Computed values

Mg3Cd2ZnSe6 (#156), Cl_Se (next to 1 Mg and 3 Zn), 1 out of 24 by r2SCAN+D3(BJ) (remark: doubtful: the moment doesn't fit the electron count, so bands are partly filled on this k-mesh) => computed widest band gap in the vicinity of the Fermi level 1.395 eV, computed energy separation between the highest filled and lowest empty states 0.000 eV
Ga4Al4N7P (#6), Ge_Al (site 1 of 4), 1 out of 8 by DFT-r2SCAN => lattice parameter a 5.583 Å, unit cell dimension b 3.246 Å, length of lattice vector c 10.63 Å, average distance from the dopant site to its 3 nearest neighbors 2.017 Å, volumetric strain based on volume per atom 0.865 %
CaZrNb2O8 (#119) by DFT-r2SCAN => average volume per atom 13.9 A^3/atom
SrZnBiSb (#139), (100) surface, d_slab = 6.7 Å by DFT-HSE06 => computed band gap 0.00 eV
La2AgSi, (010) thin film, ≈9-Å-thick layer with the outermost Ag substituted by Cu, indices in the ordered crystal's lattice basis by DFT-r2SCAN => computed band gap 0.00 eV
La5Sn2Ge (#55) by PET-OMat-S (machine-learned potential) => shear modulus (VRH average) 21.09 GPa, Young's modulus (Voigt–Reuss–Hill average) 54.76 GPa, polycrystalline Poisson's ratio ν (Hill average) 0.298, polycrystalline P-wave velocity 3.416 km s⁻¹, polycrystalline shear wave velocity 1.831 km s⁻¹, θD from elastic constants 189.5 K
SrCa3Mg (Pm-3m), Sc substituting for Sr, 1 in 6 by DFT-r2SCAN => N(E) within ~0.4 eV of EF 1.014 states/eV per atom
MgSnAt4 (#12), 2D form, 2 ML by vdW-DF-cx => CBM depth below vacuum 3.63 eV